Calculated properties

When Al$_3$InGa$_2$As$_6$ (aluminum indium gallium arsenide) (P1, #1) is calculated with PBE+D4, the calculated band-gap energy is 0.71 eV.